Calculated properties

Cu$_2$AgTaSSe$_3$ (space group Cm) by HSE06 hybrid DFT (remark: doubtful: it includes the strain energy of another functional's geometry) -> energy of formation -0.7 eV/atom
lanthanum yttrium nitride LaY$_5$N$_6$ (space group C2/m), Hf$_\text{Y}$ (site 2 of 3), site fraction 1/20 by r2SCAN meta-GGA -> substitution energy -0.3 eV
indium gallium aluminum sulfide In$_2$GaAlS$_6$ (space group C2/c), (010) surface plane, slab thickness = 7.8 Å by HSE03 -> computed band gap 1.8 eV
barium copper chromium telluride BaCuCrTe$_3$ (space group P2$_1$/m), (010) surface plane, slab thickness = 4.2 Å by optB88-vdW -> largest spin moment on one atom 3.453 μB
VSn3SSe7 (space group Cm), sheet, 1 layer by BEEF-vdW -> net moment 0.1 μB/atom
lithium cadmium indium selenide LiCdInSe$_3$ (space group Cm), Cl$_\text{Se}$ (next to 1 Cd, 2 In and 1 Li), site fraction 1/18 by GGA-PBEsol (remark: doubtful) -> substitution energy 0.3 eV
titanium cobalt arsenide TiCoAs (space group Pnma), (010) surface plane, slab thickness = 7.3 Å by r2SCAN meta-GGA -> mean distance to the nearest neighbour 2.339 Å, distance between the film's outermost nuclei 6.211 Å, shortest distance between two atoms 2.248 Å
Mg2ScSbO6 (space group R3), neutral Sc vacancy, 40-atom cell, from the pure elements by r2SCAN meta-GGA -> defect formation energy 14.4 eV
calcium rhodium nitride Ca$_2$RhN$_2$ (space group I4/mmm) by GGA-PBEsol -> bulk modulus 93 GPa
barium silicide Ba$_2$Si (space group Pnma), (010) surface plane, slab thickness = 7.9 Å by r2SCAN+SOC (remark: doubtful: it includes the strain energy of another functional's geometry) -> surface energy 0.5 J/m2
ordered In$_{0.625}$Ga$_{0.375}$As (space group Pm), neutral Vac$_\text{Ga}$ (site 1 of 3), 32-atom cell, chemical potentials of the pure elements by DFT-LDA (remark: doubtful: it includes the strain energy of another functional's geometry) -> defect formation energy 3.3 eV
ZrTiV$_2$Mo$_4$N$_8$ (space group C2/m) by GGA-PBEsol -> density of states within about 0.4 eV of the Fermi level 0.421 states/eV per atom, shear modulus (Hill average) 213.0 GPa, Young's modulus (Hill average) 528.5 GPa, highest zone-centre vibration of the computed cell 658.4 cm⁻¹, energy of mixing from ZrVMo2N4 and TiVMo2N4 in the P2/m structure 6.123 meV/atom, Poisson's ratio (Hill average) 0.241